DFT results

ZrSi2 (space group Cmcm), Pd on Si's site, the lowest of the inequivalent sites, rich limits set by the pure elements or spontaneous vacancies, ignoring other compounds by RPBE on r2SCAN geometries (remark: not checked against measurements) => solution energy (Zr-rich, Pd from bulk Pd) -1.44 eV, solution energy (Si-rich, Pd from bulk Pd) -0.61 eV
zinc blende CdTe (space group F-43m, #216), Tc(Cd), spin magnetic moments of 4 and 5 μB in charge states +1 and 0, respectively by HISS (remark: the spin is unsure) => mass-weighted displacement ΔQ between the charge states (+1/0) 5.65 amu^½ Å, largest displacement of an atom between the charge states (+1/0) 0.17 Å
amorphous Ga-Zn oxide (Ga:Zn = 2:1), O atom (bonded to 2 Ga and 1 Zn at 1.84 to 2.01 Å), defect-free, quenched sample 7 by r²SCAN (remark: such values missed their lab check; a learned potential made the glass) => quadrupole coupling C_Q of ¹⁷O 5.57 MHz, field-gradient asymmetry η 0.48
α-In2Se3-type Al2Se2Te monolayer ordered Se-Al-Se-Al-Te upward, ref. polar phase with the 4-coordinated metal on the bottom, reversed-polarization state, fully relaxed lattice by DFT-LDA (remark: not checked against measurements; the gap closes away from the polar form, so it's sensitive to the k-mesh) => energy relative to the polar form 81.70 meV per 5-atom cell
bare Rh(111) surface, ordered monolayer of the phosphonic acid C12H11O3P (R-PO(OH)2 → RPO3H* + ½ H2, R = biphenyl-4-yl) by BEEF-vdW on rev-vdW-DF2 geometries (remark: not checked against measurements; a small difference, which magnifies errors) => reaction energy per added molecule (on going from 3.22 to 4.02 per nm², negative if favourable) -1.8 eV, reaction energy per added molecule (on going from 4.02 to 4.60 per nm², negative if favourable) 1.9 eV
fluorinated rutile SnO2(110), with 9.3 F per nm², reaction Sn(acnac)2* + 2 F* → Sn vacancy + SnF2(acnac)2(g) (acnac = 4-iminopent-2-en-2-olate) at a top Sn atom (originally bonded to 5 O and 1 F), 1.29 nm² cell by r2SCAN+rVV10 (remark: not checked against measurements; a state may be metastable; crowded by its periodic images; sensitive to the slab's thickness) => desorption energy of the etch product 4.03 eV
amorphous In-Ga-Zn oxide (In:Ga:Zn = 3:1:2), In atom (bonded to 5 O and 1 H; to 6 O without the defect; 2.00 Å from the defect) at an O vacancy with one H 4.4 Å away (charge -1; as H on metal; the missing O was bonded to 3 In; the metals nearest to the vacant site are In at 1.5 Å, In at 2.2 Å, Ga at 2.5 Å, In at 2.7 Å and In at 3.5 Å) by HSE06 on r2SCAN geometries (remark: such values missed their lab check, which had only other elements; a learned potential made the glass; it may ionize in a larger cell; metals trap two of the electrons, and in HSE06 such forms are almost never as stable as charge +1; includes a lasting rearrangement of the glass) => quadrupole coupling C_Q of ¹¹⁵In 155 MHz
Mg-substituted SiGe (F-43m, Ge-site dopant fraction 6.25%, dopant concentration 1.5×10²¹ cm⁻³), long-range-ordered alloy, regularly spaced neutral dopants, constrained to the pristine r2SCAN cell, no SO coupling by LAK on r2SCAN geometries (remark: not checked against measurements; one dopant per cell can't show mixed charge states) => number of free holes per dopant 2